## the transition state in the aqueous cleavage of the Ta-O bond of TaO(OH)2-OTaO(OH)2 (a cluster model of Ta2O5) by OH⁻, 2 further explicit waters, etchant at 1 mol/L, hydrolysis; at this point: Ta-O breaks and H transfer
ωB97M-V/SMD//B3LYP-D4 results
Ta-O Wiberg bond order (bond to the leaving group): 0.05
IAO atomic charge at the Ta centre: 1.91 e
charge of the departing O atom in the intrinsic atomic orbital basis: -0.84 e